formula; system; method; electron work function [eV]
TlOsOCl4; two-dimensional structure; LDA; 6.59